DFT results

1. Ru2CuAl3 [#65]: r²SCAN average volume per atom 13.1 Å³ per atom
2. Zn3AgCu2 [P4/mmm]: HISS+SOC (remark: doubtful: it relaxed to a cell whose proportions differ from the given one's by over 8%) calculated energy band gap 0.00 eV
3. LuAl [#221], -0.8% uniaxial strain along [001]: optB86b-vdW average volume per atom 21.2 Å³ per atom
4. CdZn2S3 [#44]: r²SCAN average volume per atom 21.3 Å³ per atom
5. SnBrI3 [#4], at 4 GPa: LDA average volume per atom 32.6 Å³ per atom
6. MgHg2S3 [#9]: GGA-PBEsol harmonic average of the effective mass of holes over crystal directions 0.248 mₑ, shear modulus (VRH average) 16.32 GPa, VRH-averaged elastic modulus E 44.81 GPa, isotropic Poisson ratio (VRH) 0.373, longitudinal wave speed c_L in a polycrystal 3.686 km s⁻¹
7. white P [#2], at 1.5 GPa: r2SCAN+D3(BJ) calculated lowest direct bandgap 2.788 eV [measured: P (fibrous red phosphorus, P-1) at ambient pressure: band gap = 1.9 eV]
8. ordered Zn0.75Cd0.25Se [#38]: HSE (remark: without LO-TO splitting) ω_max(Γ) 222 cm^-1
9. Sr2AgAuO4 [#12]: CAM-B3LYP calculated energy band gap 5.79 eV
10. ZnGa2SiN4 [Pmm2]: GGA-PBEsol average volume per atom 10.9 Å³ per atom
11. CdSn4Se5 [#87]: PET-MAD-S 1.6 (machine-learned potential) lowest zone-center optical phonon frequency (negative if imaginary) -44.04 cm^-1
12. ordered YSc0.5In0.5N2 [#65], at 8 GPa: PET-MAD-S 1.6+D3(BJ) (machine-learned potential) average volume per atom 12.7 Å³ per atom
13. FrCsKLaI6 [#216]: PBE0 maximum zone-centre phonon frequency ω_max of the modelled cell 140.6 cm^-1
14. PtCu2In [#119]: GGA-PBEsol near-Fermi-level density of states (DOS, window half-width ≈ 0.2 eV) 0.327 states/eV per atom, average electron speed at the Fermi level 8.461 10⁵ m/s, shear modulus (VRH average) 38.15 GPa, VRH-averaged elastic modulus E 106.3 GPa, elastic constant C11 184.2 GPa, elastic constant C12 163.3 GPa
15. Ti6Al3C2N [#8], +2.4% biaxial strain in the (010) plane, other dimensions held: MACE-MPA-0 (machine-learned potential) lowest zone-center optical phonon frequency (negative if imaginary) 139.5 cm^-1
16. AlP [P-6m2]: PET-OMat-S (machine-learned potential) E − E_ZB 499.8 meV atom⁻¹
17. Ag2TlBiCl6 [R3], +3% biaxial strain in the (0001) plane: r²SCAN strain energy E_s 4.239 meV atom⁻¹, average in-plane stress (tensile positive) 0.815 GPa
18. YNbS4 [#13]: r²SCAN (remark: without LO-TO splitting) ω_max(Γ) 429 cm^-1
19. ordered CdS0.25Se0.25Te0.5 [#111]: GGA-PBEsol CBM effective mass 0.05 mₑ
20. Zr2S [P63/mmc]: HSE (remark: without LO-TO splitting) ω_max(Γ) 330 cm^-1
21. Ta5Cu [#12]: GGA-PBEsol (remark: without LO-TO splitting) ω_max(Γ) 184 cm^-1
22. PbO [#62], at 2 GPa: r2SCAN+rVV10 lattice parameter a 11.73 Å, b-axis length 3.459 Å, c-axis length 3.483 Å, crystal density 10.49 g/cm3, mean nearest-neighbour (NN) spacing 2.216 Å, minimum distance from O to its nearest neighbors 2.216 Å [measured: PbO (phase not stated) at ambient pressure: density = 9.53 g/cm³]
23. ordered In0.25Al0.75P0.5Sb0.25As0.25 [#38], at 3 GPa: SG4 (remark: without LO-TO splitting) ω_max(Γ) 421 cm^-1
24. ordered TlCd0.5Zn0.5F3 [#123]: GGA-PBEsol (remark: doubtful) harmonic average of the effective mass of holes over crystal directions 0.890 mₑ